Calculated properties

Formula; System; Theory; Remark; Separation in the product of the phosphorus and hydrogen atoms whose bond was cleaved [Å]; Mayer bond order of the broken P-H bond in the product; new Pt–P bond length in the product [Å]; Mayer bond order (MBO) of the newly formed Pt–P bond in the product; new Pt–H bond length in the product [Å]; Mayer bond order (MBO) of the newly formed Pt–H bond in the product
gas-phase reaction Pt(CH3)2(cod) + PH3 → PtH(CH3)2(PH2)(cod); cod: 1,5-cyclooctadiene; ωB97X-D3(BJ); "a species has a lower, rearranged form; the path may end in a higher isomer of the product"; 4.02; 0.11; 2.44; 0.83; 1.60; 0.73